We ran r²SCAN on WTa3Si2 (No. 5) (sheared by +3.6% between the [001] and [010] axes) and found that its calculated bandgap energy is 0.00 eV.